Simulation summary

Calculations on the first transition state for Ga-O bond cleavage by F⁻ in the Ga2O3 cluster model Ga(OH)2(H2O)-OGa(OH)2(H2O) in water (3 further explicit waters, etchant at 1 mol/L, a path on which the metal first binds the new group; at this point: Ga-F forms) with ωB97M-V/SMD//B3LYP-D4 yield a Ga-O Wiberg bond order (bond to the leaving group) of 0.46.